Calculated properties

| Crystal | Space group | Method | net magnetic moment μ [μB per atom] |
|---|---|---|---|
| fluorite-type mercury(II) fluoride | - | r²SCAN+rVV10 | 0.00 |
| CaSn2Sb2 | R-3m | r²SCAN+rVV10 | 0.00 |